Simulation summary

* (021)-oriented Ga₂Ti₂O₇ surface (space group C2/c, monoclinic): r2SCAN meta-GGA γ_surf 0.67 J/m²
* (010)-oriented Sc₂GeO₅ surface (space group P1̄, triclinic): r2SCAN meta-GGA γ_surf 1.01 J/m²
* (111)-oriented Sr₂PtO₃ surface (space group Ama2, orthorhombic): r²SCAN+rVV10 (remark: may be polar) γ_surf 0.95 J/m²
* (102)-oriented Ca₂CuAlO₄ surface (space group P4/mmm, tetragonal): r2SCAN meta-GGA γ_surf 1.23 J/m²
* CuBeAlO4 (space group Pnma), (210) surface: r²SCAN+U γ_surf 1.72 J/m²
* Cs2SnS3 (space group Cmcm), (111) surface: r2SCAN meta-GGA γ_surf 0.15 J/m²
* (102̄)-oriented monoclinic LaTaO₄ surface (space group P2₁/c, monoclinic): r2SCAN meta-GGA γ_surf 1.01 J/m²
* (101̄)-oriented Sr₂IrSbO₆ surface (space group P2₁/c, monoclinic): r2SCAN meta-GGA γ_surf 1.12 J/m²
* (001)-oriented tetragonal boropollucite CsSi₂BO₆ surface: r2SCAN meta-GGA γ_surf 0.73 J/m²
* MgHfAs2 (space group Pnnm), (011) surface: r2SCAN meta-GGA γ_surf 1.04 J/m²
* (123̄8)-oriented Cu₆GaGe surface (space group R3̄m, rhombohedral): r2SCAN meta-GGA γ_surf 1.22 J/m²
* (100)-oriented Mn₂Sc₃AlO₈ surface (space group P4₃32, cubic): r2SCAN meta-GGA γ_surf 1.27 J/m²
* (001)-oriented V₂Mo₃O₁₂ surface (space group P2₁/c, monoclinic): r²SCAN+rVV10 γ_surf 0.50 J/m²
* Mg2Co5SiB2 (space group P4/mbm), (310) surface, no spin: r2SCAN meta-GGA γ_surf 2.65 J/m²
* (201)-oriented BaPdGe surface (space group P2₁3, cubic): r2SCAN meta-GGA γ_surf 0.91 J/m²
* (211)-oriented chalcopyrite InAlAs₂ surface (space group I4̄2d, tetragonal): r2SCAN meta-GGA γ_surf 0.87 J/m²
* (111̄)-oriented Cu(HSO₄)₂ surface (space group P2₁/c, monoclinic): r²SCAN+U+rVV10 γ_surf 0.34 J/m²
* Ru2TeS3 (space group R3), (10-14) surface: r²SCAN+rVV10 (remark: may be polar) γ_surf 1.56 J/m²
* (101̄1)-oriented beta-Be₃N₂ surface: r2SCAN meta-GGA γ_surf 1.88 J/m²
* (111)-oriented Sr₂As₇I surface (space group P2₁/m, monoclinic): r2SCAN meta-GGA γ_surf 0.20 J/m²
* (110)-oriented Th₃C₄Sb surface (space group I4̄2m, tetragonal): r²SCAN+rVV10 γ_surf 0.81 J/m²
* Mg10Sb2Te7 (space group R-3m), (11-26) surface: r²SCAN+rVV10 γ_surf 0.62 J/m²
* (001)-oriented Lu₂Zn₄HfO₄S₅ surface (space group I4̄m2, tetragonal): r2SCAN meta-GGA γ_surf 0.83 J/m²
* VNiPt (space group Cmcm), (131) surface: r2SCAN meta-GGA γ_surf 2.05 J/m²
* corundum-type In2O3 (space group R-3c), (01-12) surface: r2SCAN meta-GGA γ_surf 1.32 J/m²
* Zr3In (space group Pmma), (001) surface: r2SCAN meta-GGA γ_surf 1.27 J/m²
* (001)-oriented Sc₆V₇W₂N₅ surface (space group P4/nmm, tetragonal): r2SCAN meta-GGA γ_surf 1.14 J/m²
* Al2Te3 (space group P61), (10-10) surface: r²SCAN+rVV10 (remark: may be polar) γ_surf 0.56 J/m²
* (110)-oriented HfRuTe surface (space group F4̄3m, cubic): r2SCAN meta-GGA γ_surf 1.43 J/m²
* (202̄1)-oriented Ti₆AlGe surface (space group P6̄m2, hexagonal): r2SCAN meta-GGA γ_surf 2.00 J/m²
* (201)-oriented B20 PtAl surface (space group P2₁3, cubic): r2SCAN meta-GGA γ_surf 1.85 J/m²
* (110)-oriented BeAl₂Si₂O₈ surface (space group I4₁/acd, tetragonal): r2SCAN meta-GGA γ_surf 1.75 J/m²